DFT results

* titanium adatom on zinc (0001): r2SCAN+rVV10 (remark: functionals disagree on its spin) shortest distance to an Zn atom at the most stable adsorption site 2.42 Å, perpendicular height over the clean surface's highest atom, in the most favorable site 1.70 Å, net Bader charge at the lowest-energy adsorption site 0.95 e, abs(μ_spin) on the adatom (Hirshfeld, lowest site) 1.48 μB